La$_{3}$N$_{3}$Ni$_{2}$ (I4/mmm); r2SCAN meta-GGA; volume 16.9 Å³/atom
HfLiN$_{2}$O$_{2}$Sc$_{2}$ (Pmmm); r2SCAN meta-GGA; volume 10.7 Å³/atom
HfN$_{2}$Zr (R$\bar{3}$m); r2SCAN meta-GGA; volume 11.8 Å³/atom
CdPSb (P4$_{1}$); HSE06 hybrid DFT; volume 29.3 Å³/atom